First-principles data

Calculations on K replacing Sc (KSc) in wolframite-type scandium niobate (substitution level 1/8) with GGA-PBEsol yield a substitution energy E$_{sub}$ of 9.81 eV. Calculations on Se substituting for As (site 4 of 7) in In8PAs7 (space group Cm) (1 in 21) with N12 (remark: doubtful: it includes the strain energy of another functional's geometry) yield a substitution energy E$_{sub}$ of -0.14 eV. Calculations on Sb replacing As (SbAs) (site 2 of 5) in monoclinic BeAs$_2$ (space group C2/c) (substitution level 1/16) with r²SCAN yield a substitution energy E$_{sub}$ of 0.50 eV. With HSE06, we obtain for S replacing I (SI) in monoclinic BaH$_4$O$_2$I$_2$ (space group C2/c) (substitution level 1/8) a substitution energy E$_{sub}$ of 2.32 eV. Calculations on Sb replacing Ge (SbGe) in tetragonal Mg$_2$AgGeTe$_4$ (space group I$\bar{4}$2m) (substitution level 1/5) with LDA (remark: doubtful: it includes the strain energy of another functional's geometry) yield a substitution energy E$_{sub}$ of 0.25 eV. Calculations on Pt substituting for Zn in Cu2ZnSiS4 (space group Pmn21) (1 in 4) with HSE06 (remark: doubtful: it includes the strain energy of another functional's geometry) yield a substitution energy E$_{sub}$ of 2.75 eV. Calculations on Ge substituting for Si in La2InSi2 (space group P4/mbm) (1 in 12) with HSE06 yield a substitution energy E$_{sub}$ of -0.23 eV. Calculations on Sn replacing Bi (SnBi) in trigonal Hf$_3$Zr$_3$ZnBi$_2$ (space group P31m) (substitution level 1/12) with GGA-PBEsol yield a substitution energy E$_{sub}$ of -0.37 eV.